{"compound": "freestanding (001)-oriented Hf0.5Zr0.5O2 thin film 6 cation layers thick, cut from the ferroelectric orthorhombic Pca2_1 phase", "system": "P along c, Hf/Zr alternating planes, 1×2, +P face capped with 2 OH⁻ and −P face with 2 H⁺, 2×Lu_Hf and 1×V_O per 53 Å² cell, dopants in the topmost cation layer at the H⁺-capped −P face", "method": "LDA on r2SCAN+rVV10 geometries", "remark": "not checked against measurements", "Lu doping energy relative to bixbyite Lu2O3 as reactant and monoclinic HfO2 as product [eV per Lu]": -0.391}
{"compound": "freestanding (001)-oriented ZrO2 thin film 6 cation layers thick, cut from the ferroelectric orthorhombic Pca2_1 phase", "system": "[001] polar axis, 1×2 in-plane cell, 2 × (OH⁻ added to the positive side, H⁺ to the negative side), 2 × Zr→Lu substitution and 1 × O vacancy in each 53 Å² cell, dopants at mid-thickness", "method": "PBEsol on r2SCAN+rVV10 geometries", "remark": "not checked against measurements; the doped film is only metastable; includes a rearrangement of a face", "Lu doping energy relative to bixbyite Lu2O3 as reactant and monoclinic ZrO2 as product [eV per Lu]": -0.093}